[ωB97X-D3(BJ)] gas-phase silyl group transfer between Mo(CH₂CHCH₂)₄ and SiH₄ producing Mo(CH₂CHCH₂)₃(SiH₃) and CH₃CHCH₂: Mo–Si internuclear separation for the new bond in the first-listed product = 2.53 Å, Mayer's bond order for the new molybdenum-silicon bond in the first-listed product = 0.78, Hirshfeld stockholder charge on the first product's molybdenum atom = 0.45 e, H–C internuclear separation for the new bond in the second-listed product = 1.10 Å, MBO(H–C) for the new bond in the second product = 0.96